Simulation summary

reaction Si3H8* → SiH3SiH2SiH2* + H* on Si-terminated CoSi2(111) precovered with 2.7 Me-amd per nm², 1.49 nm² cell, Me-amd: N,N'-dimethylacetamidinate / harmonic transition-state theory on r2SCAN+rVV10//rev-vdW-DF2 (remark: the same calculation in rev-vdW-DF2 missed its lab check on clean surfaces' barriers; the layer has a lower arrangement that the search missed) / decadic logarithm of the forward rate coefficient in s⁻¹ at 200 °C 5.2 / decadic logarithm of the forward rate coefficient in s⁻¹ at 300 °C 6.3 / decadic logarithm of the forward rate coefficient in s⁻¹ at 400 °C 7.1 / log10 of the unblocked reaction probability per gas-surface encounter at 300 °C (no blocking by the layer) -6.3